We ran rev-vdW-DF2 on the reaction N2* → 2 N* on Ir(111) and found that its N-N distance in the transition state (breaking bond) is 1.79 Å, its magnitude of the transition state's imaginary frequency (rigid slab) is 563 cm-1, its net Bader charge on the adsorbate in the transition state is -1.05 e and its zero-point correction to the forward barrier is -0.08 eV.

When N2* dissociation into 2 N* on the Al/Sc-terminated Al3Sc(111) surface is calculated with rev-vdW-DF2, the N-N distance in the transition state (breaking bond) is 1.83 Å, the magnitude of the transition state's imaginary frequency (rigid slab) is 546 cm-1, the net Bader charge on the adsorbate in the transition state is -3.58 e and the zero-point correction to the forward barrier is -0.06 eV.